First-principles data

In experiments on Na3Mg(CO3)(PO4) (P21/m), the density is 2.72 g/cm³ (bradleyite, 293 K). r2SCAN meta-GGA gives bradleyite (Na₃Mg(CO₃)(PO₄)) a modulus of elasticity in shear of 22.1 GPa, a Young's modulus of 60.0 GPa, a ν of 0.36, a mass per unit volume of 2.77 g/cc, a modulus of hydrostatic compression of 67.2 GPa and a universal anisotropy index A^U of 9.4. HSE06 hybrid DFT gives BaAg₂Te₂ [P3̄m1, trigonal] a computed minimum direct band gap of 1.81 eV, a computed band gap in the presence of spin-orbit coupling of 1.56 eV and a computed minimum direct band gap with spin-orbit coupling of 1.56 eV. r2SCAN meta-GGA predicts that V₆WAl [Pm3̄, cubic] has an imaginary dielectric function ε_2 (interband only) at 0.5 eV of 132, an imaginary dielectric function ε_2 (interband only) at 0.75 eV of 102, an imaginary dielectric function ε_2 (interband only) at 1 eV of 73, an imaginary dielectric function ε_2 (interband only) at 1.25 eV of 52, an imaginary dielectric function ε_2 (interband only) at 1.5 eV of 42 and an imaginary dielectric function ε_2 (interband only) at 2 eV of 27. r2SCAN meta-GGA predicts that PdAg₄ [C2/m, monoclinic] has an atomic volume of 16.9 Å3/atom. r2SCAN meta-GGA predicts that NbMnGe [P6̄2m, hexagonal] has a Mn quadrupolar coupling magnitude of 9.63 MHz and a highest nuclear quadrupole resonance frequency of manganese of 2.65 MHz. r2SCAN+U gives U₂Pu₃O₁₀ [C2/m, monoclinic] a computed minimum direct band gap of 0.36 eV and a computed band gap in the presence of spin-orbit coupling of 0.20 eV. r2SCAN meta-GGA gives ordered Hf₀.₇₅Ti₀.₂₅Pt [Pm, monoclinic] a V_zz(Ti) of 2.81 ×10²¹ V/m², a Ti-site field-gradient asymmetry parameter of 0.88, a Ti quadrupolar coupling magnitude of 16.8 MHz and a highest nuclear quadrupole resonance frequency of titanium of 3.30 MHz. r2SCAN meta-GGA gives Na₂PuO₂Cl₄ [C2/m, monoclinic] a magnitude of the spin contribution to the plutonium magnetic moment in the presence of SOC of 1.50 μB and a total spin moment M_spin with spin–orbit coupling (SOC) of 1.89 μB per formula unit. r2SCAN meta-GGA gives Ba₂IrSi [P3̄m1, trigonal] a DOS(E_F) of 0.43 per eV per atom. r2SCAN meta-GGA predicts that BaIn [Cmcm, orthorhombic] has a bulk modulus B_0 of 24 GPa. r2SCAN meta-GGA gives Y₃Pd₃Cu [Imm2, orthorhombic] a hyperbolic spectral bandwidth Δ(ħω) of 0.00 eV and a mean imaginary part of the interband dielectric function from 800 to 2500 nm of 37. r2SCAN+rVV10 predicts that Rb₃Bi₂NpSe₆ [C2/m, monoclinic] has an electron effective mass along [100] of 0.44 m_e, a b-axis electron effective mass of 0.48 m_e and a m_e* (⊥ ab) of 7.5 m_e. r2SCAN meta-GGA gives CsLi₃Y₂S₅ [Cmcm, orthorhombic] an electron effective mass along [100] of 0.33 m_e, an electron effective mass along c of 2.3 m_e and a b-axis electron effective mass of 3.9 m_e. r2SCAN meta-GGA gives Zr₂Ni₂Cu [P4/mbm, tetragonal] a 4d-projected electron count per Zr site in the occupied bands of 3.2, a Zr 4d-band center vs. E_F (occupied states) of -2.43 eV, a 3d-projected electron count per Ni site in the occupied bands of 8.8, a Ni 3d-band center vs. E_F (occupied states) of -2.39 eV, a 3d-projected electron count per Cu site in the occupied bands of 9.7 and a Cu 3d-band center vs. E_F (occupied states) of -2.94 eV. r2SCAN shifted to the HSE06 gap predicts that CuInCr₄Se₈ [F4̄3m, cubic] has a long-wavelength refractive index of 3.23, a high-frequency dielectric constant of 10.4, a refractive index at 589 nm of 4.03, a direct absorption onset at α = 1 μm⁻¹ of 0.79 eV, a computed blueshift of the absorption onset from the bandgap of 0.24 eV and a direct absorption onset at α = 10 μm⁻¹ of 1.83 eV. r2SCAN meta-GGA predicts that Mg₆HgCd₂ [P6̄2m, hexagonal] has an E_f of -0.14 eV/atom. r2SCAN+rVV10 gives C₈H₁₇N₅O₅Zn [C2, monoclinic] an average partial charge on zinc by Bader partitioning of 1.35 e, an average partial charge on carbon by Bader partitioning of 0.47 e, an average partial charge on oxygen by Bader partitioning of -1.27 e, an average partial charge on nitrogen by Bader partitioning of -0.60 e and an average partial charge on hydrogen by Bader partitioning of 0.25 e. r2SCAN meta-GGA gives Cs₂NaNpF₆ [Fm3̄m, cubic] a ΔE_hull of 16 meV/atom, an E_coh of 4.61 eV/atom, a mass per unit volume of 5.41 g/cc and a formation energy E_f calculated with spin–orbit coupling (SOC) of -3.391 eV/atom. r2SCAN meta-GGA gives Ti₆Mn₅Si [Pmmn, orthorhombic] an average partial charge on titanium by Bader partitioning of 1.15 e, an average partial charge on manganese by Bader partitioning of -1.07 e and an average partial charge on silicon by Bader partitioning of -1.57 e. r2SCAN meta-GGA predicts that Ca₃AgAu₃ [Imm2, orthorhombic] (remark: metallic, and in good metals electrons carry most of the heat) has a ratio of bulk modulus to shear modulus of 2.82, a longitudinal wave speed c_L of 3.17 km/s, a v_t of 1.55 km/s, a Debye sound velocity v_D of 1.75 km/s, a θ_Debye of 179 K and a lower limit of lattice thermal conductivity of 0.41 W m⁻¹ K⁻¹. r2SCAN meta-GGA gives Sc₂InAlC [P4/mmm, tetragonal] a reflection dip wavelength λ_dip of 400 nm and a reflectance at the dip minimum of 49 %. HSE06 hybrid DFT gives AuAsO₂ [C2, monoclinic] a computed bandgap of 2.33 eV. r2SCAN meta-GGA gives Zr2VAlN [P4/mmm] an average partial charge on zirconium by Bader partitioning of 1.24 e, an average partial charge on vanadium by Bader partitioning of 0.55 e, an average partial charge on aluminum by Bader partitioning of -1.05 e and an average partial charge on nitrogen by Bader partitioning of -1.98 e. r2SCAN meta-GGA predicts that CaMnRh [P4/nmm, tetragonal] has an atomic volume of 20.5 Å3/atom. r2SCAN meta-GGA gives MoFe₅ [F4̄3m, cubic] a bulk modulus B_0 of 153 GPa. r2SCAN+rVV10 gives Sr3SbAs2 [P-62m] a bulk modulus B_0 of 41 GPa. r2SCAN+U gives Tl3UCl6 [P21/c] a m(U) of 2.71 μB. r2SCAN+rVV10 shifted to the HSE06 gap predicts that C₈H₅CoKO₅ [C2/c, monoclinic] has a refractive index approximately perpendicular to (001) at a wavelength of 589 nm of 1.68, a real part of the refractive index for E ∥ b at 589 nm of 1.76 and a principal refractive index at 589 nm (8° from a) of 1.83. r2SCAN meta-GGA gives La₂Rh₃CuSn₄ [P4̄m2, tetragonal] an orbital-resolved DOS at E_F for La 5d (eV⁻¹ per La atom) of 0.85, an orbital-resolved DOS at E_F for La 4f (eV⁻¹ per La atom) of 0.10, an orbital-resolved DOS at E_F for Rh 4d (eV⁻¹ per Rh atom) of 0.65, an orbital-resolved DOS at E_F for Cu 3d (eV⁻¹ per Cu atom) of 0.14, an orbital-resolved DOS at E_F for Sn 5s (eV⁻¹ per Sn atom) of 0.049 and an orbital-resolved DOS at E_F for Sn 5p (eV⁻¹ per Sn atom) of 0.50. r2SCAN+rVV10 gives C12H18Br6 [P-1] an E_f of -0.12 eV/atom. r2SCAN meta-GGA predicts that Ba₆PtTi₅O₁₈ [P3m1, trigonal] has a bulk modulus B_0 of 131 GPa. r2SCAN meta-GGA predicts that Cd₂SiF₈ [C2/m, monoclinic] has an E_f of -2.88 eV/atom.